Computed values

HfTiNb8 (space group Cmmm), +1.5% (010) biaxial strain by DFT-PBEsol -> cell volume per atom 17.9 Å^3/atom